formula	symmetry	case	functional	remark	result
amorphous mixed oxide of indium, gallium and zinc in the atomic proportions 5:1:6	-	O atom (bonded to 1 In and 3 Zn; 3.92 Å from the defect) at interstitial H (charge -1; as a hydroxyl; nearest metals In at 2.2 Å, Zn at 2.4 Å, Zn at 2.5 Å, In at 2.5 Å and In at 2.9 Å)	r2SCAN meta-GGA	such values missed their lab check; a learned potential made the glass; metals trap two of the electrons, and in HSE06 such forms are almost never as stable as charge +1; includes a lasting rearrangement of the glass	NQCC C_Q for ¹⁷O 4.11 MHz; η (EFG) 0.69
bare (111)-oriented rhodium surface	-	C atom (in CO; bonded to O, and to 3 Rh of the surface; one of 2 alike) of reacted W(CO)6 (split into C4O4W (on Rh) and 2 × CO (on Rh)), coverage = 1.01/nm2	r2SCAN ΔSCF on r2SCAN+rVV10 geometries	its lab check passed, but had no case like this; other products may be lower	C 1s core-level binding energy relative to EF (calibrated against one experimental peak) 285.23 eV
interstitial N₂ in a-InGaZnO with In:Ga:Zn = 2:1:2	-	at a site beside a void where it rests at charge 0 as an N2 molecule, with N bonded to In at 2.48 Å, and N bonded to Zn at 2.38 Å, Fermi level at the conduction band minimum, against N2 gas	HSE06 (relaxed in HSE06)	a learned potential made the glass; not checked against measurements; without dispersion; one site in one model; includes a lasting rearrangement of the glass	formation energy of the defect in the 0 charge state 1.55 eV
gas-phase reaction TeH → Te + H	-	-	a collision-limit estimate on PBE0-D3(BJ)	not checked against measurements; spin-orbit coupling is treated only roughly	log10(k∞,max/s⁻¹) at 200 °C -14.8; log10(k∞,max/s⁻¹) at 300 °C -9.6; log10(k∞,max/s⁻¹) at 400 °C -5.9
hexafluorobutadiene adsorbed on fluorinated β-Ga2O3(010), with 2.9 terminal F and 8.7 bridging F per nm²	-	not dissociated, surface concentration 0.73E14 cm-2	r2SCAN+rVV10	the surface is metastable, as it has a lower form	net Bader charge of the adsorbate 0.04 e; adsorption-induced vacuum level shift -0.75 eV
(2×1)-reconstructed Si(100) surface with each dimer atom capped by a single H	-	band of the Si-H stretch of SiH bonded to three Si (4 modes per cell) at the reacting site before the step Si-H* + RuCp2 → Si-Ru(C5H5)* + CpH, slab model with a cell area of 1.2 nm²	rev-vdW-DF2	-	average bond length for the stretching mode 1.505 Å
Lu-doped monoclinic ZrO₂ (P21/c) with Lu on 6.25% of cation sites and charge-compensating vacancies on 1.56% of O sites	-	epitaxial constraint: polar phase (001), biaxial strain 0%, orientation of lowest energy for this phase, 1 SQS, Zr₃₀Lu₂O₆₃	r2SCAN+rVV10	not checked against measurements	minimum pseudocubic lattice parameter 5.071 Å; intermediate-length cell edge in the pseudocubic setting 5.274 Å; largest pseudocubic lattice parameter 5.293 Å
dissociative electron attachment to gas-phase FeH₂(CO) yielding H⁻ and FeH(CO)	-	-	PBE0-D3(BJ)//ωB97X-D3(BJ)	not checked against measurements; a ground state's spin is unsure	minimum energy thermochemically required for the reaction at 0 K 1.10 eV
HfO₄Zr	Pc	Y on the Hf site (Y_Hf), net spin moment: 1 μB for charge 0, 0 μB for charge -1	r2SCAN meta-GGA	the same atoms are lower as another defect; such values missed their lab check	ħω_eff, charge state q = 0, along the 0/-1 configuration coordinate 22 meV; reorganisation energy λ for q = -1, starting at the q = 0 equilibrium geometry 0.97 eV; S (q = -1, from the q = 0 geometry) 26; ħω_eff, charge state q = -1, along the 0/-1 configuration coordinate 30 meV; luminescence band width at 0 K for capture of an electron by the defect with charge 0 0.54 eV
α-cristobalite SiO2(101) with 4.9 single silanols per nm²	-	surface O atom (bonded to H and Si, and to Ru of the adsorbate; level with the adsorbate-free surface's top heavy atom) beside the adsorbed product of the step O-H* + Ru(EtCp)(dmpd) → O-Ru(EtCp)* + Hdmpd (dmpd = 2,4-dimethylpentadienyl), coverage 0.61 per nm²	HSE06 ΔSCF on r2SCAN+rVV10 geometries	its lab check passed, but had no case like this; the product may have lower forms	O 1s binding energy (referenced to the vacuum level of the adsorbate-free surface, calibrated to one measured line) 539.23 eV; ΔBE(O 1s) vs. the substrate peak 1.28 eV
an O vacancy in amorphous In-Ga-Zn oxide (In:Ga:Zn = 3:1:2)	-	168-atom sample no. 1, Fermi level at the conduction band minimum, against ½O2	r2SCAN meta-GGA	a learned potential made the glass; not checked against measurements; corrected for the glass's own relaxation	ΔEf(min) + ΔEm(long-range) for charge state +2 2.37 eV
low-density a-InGaZnO₄ (ρ = 5.53 g/cm³)	-	O atom (bonded to 1 Ga and 3 Zn; 2.75 Å from the defect) at an O vacancy holding two H (charge +2; as one H on metal and a hydroxyl; the missing O was bonded to 2 In and 1 Zn; nearest metals In at 2.1 Å, In at 2.1 Å, Zn at 2.6 Å, Zn at 3.6 Å and Zn at 3.6 Å)	HSE06 on r2SCAN geometries	such values missed their lab check; a learned potential made the glass	NQCC C_Q for ¹⁷O 2.94 MHz
Ru(acac)3* + O* → Ru(CH₃C(O)CHC(CH₂)O)(acac)2* + OH* on Ru(10-11)	-	acac: acetylacetonate	r2SCAN+rVV10//rev-vdW-DF2	this method puts whole depositions too far uphill; close to its periodic image, so may depend on the cell's size	reaction energy relative to isolated adsorbed species, without coadsorbate interactions -0.14 eV
amorphous In-Ga-Zn oxide (In:Ga:Zn = 1:1:4)	-	O atom (bonded to 2 In and 2 Zn; 3.24 Å from the defect) at interstitial H (charge +1; as a hydroxyl; nearest metals Zn at 2.4 Å, Ga at 2.5 Å, Zn at 2.7 Å, Zn at 2.7 Å and Zn at 2.7 Å)	HSE06 on r2SCAN geometries	such values missed their lab check; a learned potential made the glass; includes a lasting rearrangement of the glass	NQCC C_Q for ¹⁷O -2.41 MHz
Ti-doped m-HfO₂ (P21/c), 6.25 cat% Ti	-	epitaxial constraint: polar phase (111), biaxial strain 0%, orientation of lowest energy for this phase, 1 SQS, Hf₃₀Ti₂O₆₄	r2SCAN+rVV10	not checked against measurements; the monoclinic phase is strongly distorted	ΔE relative to the polar Pca2_1 film 29.6 meV per formula unit
Si₄₄N₆₂H₂₆ model of a-SiN:H with 20% hydrogen content	-	one Ne atom, in one cell's bottleneck window, ringed by 6 silicon and 6 nitrogen atoms, centered 1.66 Å from the nearest atom of the unperturbed matrix, closest approach 1.96 Å between neon and hydrogen	rev-vdW-DF2 on r2SCAN+rVV10 geometries	not checked against measurements; the glass is a bond-switching model	percolation barrier for permeation through the glass, measured from the free gas 1.84 eV; percolation barrier for diffusion through the glass, measured from the deepest site 1.73 eV
theta-Al₂Cu	I4/mcm	Hf on the Al site (Hf_Al)	r2SCAN meta-GGA	not checked against measurements	lowest eigenvalue of the elastic dipole tensor (positive for lattice expansion) -0.3 eV; intermediate eigenvalue of the elastic dipole tensor (positive for lattice expansion) 3.9 eV; elastic dipole tensor, max. principal value (> 0 for expansion) 9.4 eV
vacant O site in amorphous Ga–Zn oxide (Ga:Zn = 1:2)	-	model 2 (156 atoms/cell), Fermi level at EC, reservoir ½O₂	HSE06 (relaxed in HSE06)	a learned potential made the glass; not checked against measurements; corrected for the glass's own relaxation	formation energy E^f[X^q] of the lowest-energy site, q = 0 2.98 eV
C₆H₆-covered Si-terminated (10-11) surface of hexagonal MoSi₂	-	periodic surface cell of 1.07 square nanometres	optB88-vdW//rev-vdW-DF2	not checked against measurements; a wider cell binds a lone adsorbate more strongly	ΔE_ads per adsorbate (mean, 0.9 nm^-2, negative = exothermic) 0.01 eV
aqueous oxidation of the Si-Si bond of Si(SiH3)(CH3)(OH)-SiH3 (a cluster model of silicon with carbon) by HO2⁻	-	multistep oxidation in 1 M etchant with 3 extra explicit solvent waters	PBE0-D3(BJ)/SMD//B3LYP-D4	this method missed its lab check; the change with temperature is unreliable	log₁₀(k_TST/s⁻¹) per bond (80 °C, [etchant] = 1 M) 5.6
the gas-phase reaction TiF4(SMe2) → TiF4 + Me2S	-	-	PBE0-D3(BJ)	-	reactant Ti-S distance to the leaving group 2.720 Å; total Mayer-Wiberg bond order to the leaving ligand 0.29; relaxed force constant of the breaking bond 44 N/m; q_Bader(leaving ligand) in the reactant 0.12 e; electronic dissociation energy with fragments kept at their geometries in the reactant 86 kJ mol⁻¹
wurtzite GaN	P63mc	W on Ga's site, charge +3, no free-carrier scattering, 1e20 defects/cm³	PBEsol (partly with r2SCAN force constants) + T-matrix and Boltzmann transport	the same calculation in r2SCAN missed its lab check on dopants that give free carriers; the defect's scattering is probably a little low; from a small supercell, whose images affect the defect strongly	κL (⊥ c, 300 K) 86.2 W/m-K; lattice contribution to the thermal conductivity in the c direction at room temperature 79.4 W/m-K
single Mo adatom on a coherently strained W bilayer on a substrate of Ta(110)	-	-	DFT (PBEsol)	the same calculation in r2SCAN+rVV10 missed its lab check on metal adatoms; the added element's arrangement is assumed	adsorption energy relative to the free atom (negative = bound) -6.094 eV
vacancy-compensated Sr-doped Pca2₁ ZrO₂, Sr on 3.12% of cation sites and vacancies on 1.56% of O sites	-	(111) thin film, +1% epitaxial strain, one Zr₃₁SrO₆₃ SQS supercell, lowest unconstrained path found for ferroelectric switching of 32 f.u.	r2SCAN+rVV10	-	transition-state volume per cation 34.34 Å^3; calculated energy gap (at the transition state) 4.40 eV